Simulation summary

| compound | case | method | remark | result |
|---|---|---|---|---|
| pristine tungsten (110) substrate | surface W atom (bonded to H and 10 W, and to C and Si of the adsorbate; 0.1 Å above the adsorbate-free surface's top heavy atom; one of 2 alike) beside reacted SiMe3Cl (split into C3H9Si (on W) and Cl (on W)), coverage = 0.88/nm2 | r2SCAN ΔSCF on r2SCAN+rVV10 geometries | its lab check passed, but had no case like this; other products may be lower | W 4f7/2 core-level binding energy (CLBE, Fermi-level reference, aligned to one measured peak) 31.32 eV; W 4f7/2 BE shift from the substrate signal -0.07 eV; initial-state contribution to the W 4f7/2 core-level shift relative to the substrate peak 0.05 eV; W 4f7/2 core-level shift from the substrate line (final-state part only) -0.12 eV |
| clean (0001) surface of ruthenium | reaction Ru(EtCp)2 → C14H17Ru* + H* (by C-H scission; Ru(EtCp)2 = bis(ethylcyclopentadienyl)ruthenium) at a full inhibitor layer of hexanethiol (bound by HexSH → C6H13S* + ½ H2; 5.7 per nm²), simulation cell cross-section 1.57 nm² | rev-vdW-DF2//r2SCAN+rVV10 | not checked against measurements; a structure isn't fully relaxed; from a constrained structure, not a true saddle; the inhibitors move aside, over an unknown barrier | E_TS relative to the separated reactants 6.50 eV; E_TS − E_IS, with the adsorbed state as initial state (IS) 6.85 eV; transition-state energy difference between the inhibited and uninhibited surfaces (inhibited − uninhibited, each at its best site) 8.33 eV |